Computed values

According to DFT-HSE06, AgBiCl6 (space group R-3) has a theoretical smallest direct gap of 0.21 eV.

At the DFT-HSE06 level, orthorhombic RbHgF₄ (space group #65) shows a ΔHf of -1.73 eV per atom.

At the DFT (HSE06) level, orthorhombic CdVF₄ (space group #65) (start: HSE06) shows a bandgap of the HSE06 calculation used as input to G0W0 of 1.47 eV.

According to DFT-r2SCAN, tetragonal Cs₅AuSn₄ (space group #85) has a magnetization M of 0.00 μB per atom.

At the DFT-HSE06 level, cubic KTlSe (space group #216) shows a volume of 49.3 Å³/atom.

At the r2SCAN+rVV10 level, trigonal Lu₃H₂O₃F (space group #156) shows a ΔHf of -3.05 eV per atom.

According to DFT-r2SCAN, monoclinic ScHf₃N₅ (space group #8) has a magnetization M of 0.00 μB per atom.

At the DFT-r2SCAN level, full-Heusler Ni₂ZrIn shows a modulus of rigidity of 58.8 GPa and a Young's modulus of 157 GPa.

At the DFT-HSE06 level, monoclinic KAgPdBr₆ (space group #4) shows a theoretical bandgap energy of 1.54 eV.

At the DFT-r2SCAN level, hexagonal EuZn₅ (space group #191) shows a modulus of rigidity of 41 GPa and a Young's modulus of 104 GPa.

According to DFT-PBE, orthorhombic Ta₅PtB₄ (space group #59) has a theoretical density of 15.19 g/cm³, an energy above the convex hull of competing phases of 26 meV per atom, a cohesive energy (E_coh) of 7.88 eV per atom and a N(EF) of 0.27 per eV per atom.

According to HSE06 with spin-orbit coupling, defect chalcopyrite cadmium gallium telluride has a ΔEg (smallest vertical gap minus band gap, HSE06 with SOC) of 0.00 eV and an Eg(HSE06) − Eg(HSE06+SOC) of 0.32 eV.